Computed values

Compound & Space group & System & Theory & Result \\
\hline
Mn₂RuAuSb₂ & P4̄m2, no. 115 & +3% uniaxial strain along [110] & PBEsol & mean ε_trans -1.228 % \\
Ga₃Al₂P₂Sb₃ & I4̄m2, no. 119 & - & HSE06 & computed direct band gap 0.909 eV \\